DFT results

WC run on ordered KTa0.5Nb0.5Se3 [P4/mmm, #123] finished: energy of formation = -0.83 eV/atom
r2SCAN meta-GGA run on WTiO4 [P2/c] (remark: doubtful: it includes the strain energy of another functional's geometry) finished: energy of formation = -2.65 eV/atom
r2SCAN meta-GGA run on PbSn2Si5 [Cmm2, #35] finished: energy of formation = 0.23 eV/atom
PBE+D3 run on SbSn2 [P2, #3] finished: energy of formation = 0.07 eV/atom
DFT (PBEsol) run on Cr4CN3 [Pm-3m] (remark: not the ground state) finished: energy of formation = -0.35 eV/atom
PBE+U run on VPtRb3O4 [Cmcm, #63] finished: energy of formation = -1.65 eV/atom
DFT (PBEsol) run on D022 Ni3V finished: energy of formation = -0.27 eV/atom
r2SCAN meta-GGA run on TaBaAsO2 [P4/mmm, #123] finished: energy of formation = -2.05 eV/atom
r2SCAN meta-GGA run on ordered Si0.625Ge0.375 [P-43m, #215] (remark: doubtful: it includes the strain energy of another functional's geometry) finished: energy of formation = 0.02 eV/atom
DFT (PBEsol) run on NbTiAlO6 [P42nm, #102] finished: energy of formation = -2.98 eV/atom
DFT (PBE) run on ZrTiS4 [P21/m] finished: energy of formation = -1.34 eV/atom
DFT (PBEsol) run on ZnAl2O4 spinel [Fd-3m] finished: energy of formation = -2.70 eV/atom; vs measured: formation enthalpy -2071 kJ/mol (298 K)
revTPSS run on NiCoGeSi [Pmn21, #31] (remark: doubtful: it includes the strain energy of another functional's geometry) finished: energy of formation = -0.47 eV/atom
DFT (PBEsol) run on TaOS [Pmn21, #31] finished: energy of formation = -1.68 eV/atom
DFT-LDA run on ordered GeS0.25Se0.25Te0.5 [Pm, #6] (remark: doubtful: it includes the strain energy of another functional's geometry) finished: energy of formation = -0.10 eV/atom
MACE-MPA-0 (machine-learned potential) run on GeHfO4 [P63mc, #186] finished: energy of formation = -2.61 eV/atom